Calculated properties

transition state in the aqueous cleavage of the Ti-O bond of Ti(OH)2F-OTi(OH)3 (a cluster model of TiO2) by OH⁻, 3 further explicit waters, etchant at 1 mol/L, hydrolysis; at this point: Ti-O breaks
functional: ωB97M-V/SMD//B3LYP-D4
Ti-O Wiberg bond order (bond to the leaving group): 0.07
intrinsic atomic orbital charge on the central Ti: 1.53 e
intrinsic atomic orbital charge on the leaving O: -0.82 e